With r²SCAN, we obtain for carbon interstitial at the coincident-site interface joining IrAl(110) to the Ta-terminated WC-type TaN(0001) face (solute coverage 1 atom per 1.14 nm², 9:16 coincidence cell, 5.9° rotation, TaN strained -0.4% and -4.2%) (remark: not checked against measurements; an idealized interface, with no sites tried inside the TaN; the host has moments that may be an artifact; the conductor would break within itself first) an energy to move a solute from an interstitial site in bulk IrAl to the TaN fracture surface (negative if bound) of -5.37 eV. With r²SCAN, we obtain for interstitial C at the metastable form of the coincidence interface of IrAl(110) with O-terminated α-quartz SiO2(0001) (one solute atom per 1.27 nm², matched at 10:6 surface cells, rotated by 0°, SiO2 strained by 1.4% and -0.6%) (remark: not checked against measurements; an idealized interface, with no sites tried inside the SiO2; the partner has distorted; the clean interface may be only metastable; the host has moments that may be an artifact; the conductor would break within itself first; the fracture surfaces are metastable; the bare oxygen-rich face may have a lower form) an interstitial-solute segregation energy to the IrAl fracture surface from bulk IrAl (negative for favorable segregation) of -5.06 eV.